DFT results

Q: What does vdW-DF3-opt1 give for a (110)-oriented Ti$_{3}$Cu$_{2}$Ga surface in P4/mmm (t$_{film}$ = 7.9 Å)?
A: The workfunction is 4.1 eV.

Task: estimate the HSE06 result for Pb incorporated on the Sb sublattice (PbSb) in a sheet of SbSeO (1/10 substitution) (remark: doubtful).
Answer: workfunction 4.7 eV

Q: What does HSE06 give for a (100)-oriented Cu$_{2}$InFeSe$_{4}$ surface in I$\bar{4}$2m (t$_{film}$ = 11.3 Å) (remark: doubtful: this k-mesh is coarse for a metal)?
A: The workfunction is 5.4 eV.

Task: estimate the r²SCAN result for a (010)-oriented Ca$_{5}$LaN$_{4}$ surface in C2/m (t$_{film}$ = 5.4 Å).
Answer: workfunction 2.3 eV

Task: estimate the HSE06 result for a (001) film of TaNb2 (about 10 Å thick, with V for the outermost Nb).
Answer: workfunction 3.4 eV

Q: What does r²SCAN give for a (001)-oriented VMo$_{11}$ surface in Immm (t$_{film}$ = 19.8 Å)?
A: The workfunction is 4.6 eV.

Q: What does r²SCAN give for the (110) surface of GdAu2In in Fm-3m (4.9 Å film)?
A: The workfunction is 3.8 eV.

Task: estimate the HLE16 result for Bi incorporated on the Te sublattice (BiTe) (site 1 of 4) in a sheet of Sb$_{2}$STe$_{2}$ (1/8 substitution) (remark: doubtful).
Answer: workfunction 6.2 eV

Q: What does HSE06 give for the (001) surface of Ni3GeSi2 in P21/m (7.9 Å film) (remark: doubtful)?
A: The workfunction is 4.7 eV.

Task: estimate the TASK result for a 2D form of CoTe in P4/nmm (2 ML).
Answer: workfunction 3.9 eV

Q: What does PBEsol give for a (001)-oriented MgNiO$_{3}$ surface in Pnma (t$_{film}$ = 7.3 Å)?
A: The workfunction is 6.0 eV.

Task: estimate the rMS-RPBEl result for a (010)-oriented YScGe$_{2}$ surface in Pmc2$_{1}$ (t$_{film}$ = 16.7 Å).
Answer: workfunction 3.3 eV

Task: estimate the HISS result for the (100) surface of Pt5Ag4 in I4/mmm (8.5 Å film) (remark: doubtful).
Answer: workfunction 4.8 eV

Q: What does HSE06 give for a (101)-oriented Sr$_{2}$Pd surface in I4/mcm (t$_{film}$ = 7.6 Å) (remark: doubtful: the cell's symmetry or starting geometry may have kept it from a lower structure)?
A: The workfunction is 2.7 eV.

Task: estimate the r2SCAN+SOC result for a (110)-oriented CaLa$_{5}$ surface in P4/mmm (t$_{film}$ = 10.3 Å).
Answer: workfunction 2.7 eV

Q: What does mBEEF give for a (110)-oriented BaAg$_{3}$Sb$_{2}$ surface in C2/m (t$_{film}$ = 13.2 Å)?
A: The workfunction is 3.5 eV.

Q: What does r²SCAN give for a (010)-oriented InGaAlSb$_{3}$ surface in Amm2 (t$_{film}$ = 8.7 Å)?
A: The workfunction is 4.5 eV.

Q: What does SOGGA give for a (100)-oriented BaAu$_{2}$BiSb surface in P4/nmm (t$_{film}$ = 9.9 Å)?
A: The workfunction is 3.7 eV.

Q: What does r²SCAN give for the (101) surface of CoNi4Cu in P4/mmm (7.2 Å film)?
A: The workfunction is 4.4 eV.

Q: What does r²SCAN give for the (110) surface of IrRh2Pt in P4/mmm (9.6 Å film)?
A: The workfunction is 5.4 eV.

Task: estimate the vdW-DF-cx result for IrK2Cl2Br4 (001) in C2/m (11.7 Å slab) (remark: doubtful).
Answer: workfunction 5.8 eV

Task: estimate the r2SCAN+D4 result for a (11$\bar{2}$0)-oriented Ag$_{3}$Cu surface in P$\bar{6}$m2 (t$_{film}$ = 5.6 Å).
Answer: workfunction 4.2 eV

Q: What does mTASK give for a (110)-oriented Y$_{3}$Pt$_{2}$Ga$_{4}$ surface in C2/m (t$_{film}$ = 7.9 Å)?
A: The workfunction is 3.3 eV.

Task: estimate the HSE12 result for a (001)-oriented Sn$_{2}$HgBi$_{2}$ surface in P$\bar{1}$ (t$_{film}$ = 11.5 Å).
Answer: workfunction 4.2 eV